DFT results

SevenNet-l3i5 (machine-learned potential) run on manganese cobalt silicide (Mn₂CoSi) [I4/mmm, tetragonal] finished: energy of formation = -0.39 eV per atom
LDA run on LiNi5 [P-62m] (remark: doubtful: it includes the strain energy of another functional's geometry) finished: energy of formation = 0.05 eV per atom
PBEsol run on calcium zinc oxide (CaZn₃O₄) [P1, triclinic], P1 ordering, 42% unlike pairs finished: energy of formation = -1.80 eV per atom
PBEsol+D3 run on CaCu2O3 [Pmmn] (remark: doubtful: it includes the strain energy of another functional's geometry) finished: energy of formation = -1.37 eV per atom
PBEsol run on magnesium tin oxide (Mg₂SnO₄) [Cmc2₁, orthorhombic] finished: energy of formation = -2.31 eV per atom
r2SCAN run on Y₄AuCd intermetallic [P4/mmm, tetragonal] finished: energy of formation = -0.41 eV per atom
LDA run on AgCdPS₄ [I4̄, tetragonal] finished: energy of formation = -0.48 eV per atom
HSE06 run on LaPt3 [Pm-3m] (remark: doubtful: it includes the strain energy of another functional's geometry) finished: energy of formation = -1.01 eV per atom
PBEsol run on NbWMo₂Rh₂ intermetallic [Imm2, orthorhombic] finished: energy of formation = 0.04 eV per atom
RPA@r²SCAN run on CsAgF4 [P4/mmm] finished: energy of formation = -1.64 eV per atom
LDA run on barium yttrium oxide (Ba₂Y₂O₅) [C2/m, monoclinic] (remark: doubtful: it includes the strain energy of another functional's geometry) finished: energy of formation = -3.41 eV per atom
LAK run on YZnSbO [P4/nmm, tetragonal] (remark: doubtful: it includes the strain energy of another functional's geometry) finished: energy of formation = -1.83 eV per atom
PET-OMat-S (machine-learned potential) run on Ga₆AlN₂As₅ [Cm, monoclinic] finished: energy of formation = -0.24 eV per atom
PBEsol run on hafnium tin oxide (HfSnO₄) [C2/m, monoclinic] finished: energy of formation = -2.62 eV per atom
HSE06 run on potassium mercury hydride (KHgH₃) [Pm3̄m, cubic] finished: energy of formation = 0.09 eV per atom
PBEsol run on barium lanthanum oxide (Ba₂La₂O₅) [P4/mmm, tetragonal] finished: energy of formation = -2.94 eV per atom